Calculated properties

mBJ run on InGaAl2S6 [R3, no. 146] finished: calculated energy gap = 2.39 eV